First-principles data

Task: estimate the r²SCAN+U with independent particles and HSE06's gap, at 589 nm result for FeAlTiO5 (Cmc21) (gap: HSE06, wavelength: 589, thickness: 500).
Answer: real part of the refractive index at 589 nm (provided the direct gap exceeds the photon energy) 2.13 and birefringence at 589 nm (if below the direct band gap) 0.104

Task: estimate the DFT-HSE06 result for CsZr2(AsO4)3 (R-3c).
Answer: computed energy gap 6.64 eV